Calculated properties

According to HSE06 hybrid DFT, Sr2MnTiO6 (space group P4/mmm) has a theoretical least direct gap of 2.34 eV.